First-principles data

formula; space group; functional; result
W8Sn5O22; P6_3/m; r2SCAN+U; VB1–VB2 splitting 0.08 eV
Ga2Cu2ScCa; P-3m1; r²SCAN; "elastic constant C11 182 GPa; elastic constant C12 52.7 GPa; elastic constant C13 24.2 GPa; elastic constant C33 107 GPa; elastic constant C44 32.0 GPa; elastic constant C14 3.6 GPa"
arsenic triiodide (AsI3); R-3; r2SCAN+rVV10; "4s orbital population per As atom (occupied states) 2.0; occupied As 4s band center relative to the valence band maximum -10.03 eV; 4p orbital population per As atom (occupied states) 2.7; 5p orbital population per I atom (occupied states) 5.1; occupied I 5p band center relative to the valence band maximum -1.56 eV"
Y4ScIn; P21/m; r²SCAN; "zz component of the Sc electric-field-gradient tensor in its principal axis system 2.21 ×10²¹ V/m²; EFG asymmetry parameter η at the Sc site 0.30; Sc quadrupolar coupling constant CQ (absolute value) 11.8 MHz; highest nuclear quadrupole resonance frequency of scandium 2.50 MHz; zz component of the In electric-field-gradient tensor in its principal axis system 3.77 ×10²¹ V/m²; EFG asymmetry parameter η at the In site 0.44"
CaAsSe3; P1; r2SCAN+rVV10 shifted to the HSE06 gap; "static refractive index n(0) 2.98; electronic contribution to the dielectric constant 8.87; refractive index at a wavelength of 589 nm 3.63; optical birefringence (λ → ∞) 0.592; optical anisotropy Δn (589 nm) 0.997; E_onset (direct absorption, α = 1/μm) 1.92 eV"
Ba2Pd3P; Pmm2; r²SCAN; "elastic constant C44 19.0 GPa; elastic constant C55 17.2 GPa; elastic constant C66 21.5 GPa"
Cu3Ba2LiSb4; P-4m2; r²SCAN; "unscreened Drude plasma frequency ħω_p 4.34 eV; lowest principal unscreened plasma frequency 2.18 eV; energy of the lowest-lying plasmon 12.28 eV; solar absorptance αs (opaque) 52 %; VLT (10 nm film) 45 %; bandwidth of hyperbolic dispersion 0.23 eV"
Al20V2Pr; Fd-3m; r²SCAN; "lightness in the CIE L*a*b* color space 85; CIELAB a* (+ red, − green) -1; CIE b* 3; C*ab 3"
SnFeOS; P4/nmm; r²SCAN; "shortest Fe–O bond length 2.02 Å; shortest Sn–S bond length 2.69 Å"
CdBaGeS4; Fdd2; r2SCAN+rVV10; "b-axis electron effective mass 0.71 m₀; electron effective mass me* along the a direction 1.8 m₀; electron effective mass along [001] 2.8 m₀"
NbBaO2N; P4/mmm; r2SCAN shifted to the HSE06 gap; "static refractive index n(0) 2.91; electronic contribution to the dielectric constant 8.48; refractive index at a wavelength of 589 nm 3.08; optical birefringence (λ → ∞) 1.039; optical anisotropy Δn (589 nm) 1.831; E_onset (direct absorption, α = 1/μm) 1.24 eV"
Ba2Pt6InAs; R-3m; r²SCAN; "unscreened Drude plasma frequency ħω_p 2.80 eV; lowest principal unscreened plasma frequency 1.50 eV; energy of the lowest-lying plasmon 10.82 eV; solar absorptance αs (opaque) 47 %; VLT (10 nm film) 28 %; bandwidth of hyperbolic dispersion 0.00 eV"
Al3NiMg3Ge2; P-62m; r²SCAN; "average Bader volume per Mg atom 6.1 Å3; average Bader volume per Ni atom 30.6 Å3; average Bader volume per Al atom 10.9 Å3; average Bader volume per Ge atom 34.8 Å3"
CoCa3N3; Cmcm; r²SCAN; "mh* (∥ c) 1.0 m₀; hole effective mass along the a axis 12 m₀; hole effective mass along the b axis 14 m₀"
VTiNiS4; Cm; r²SCAN; K0 82 GPa
Ca3SbBO3; P6_3/mmc; r²SCAN; "5s orbital population per Sb atom (occupied states) 1.7; occupied Sb 5s band center relative to the valence band maximum -7.74 eV; 5p orbital population per Sb atom (occupied states) 5.0; occupied Sb 5p band center relative to the valence band maximum -0.76 eV; 2p orbital population per B atom (occupied states) 1.0; occupied B 2p band center relative to the valence band maximum -6.10 eV"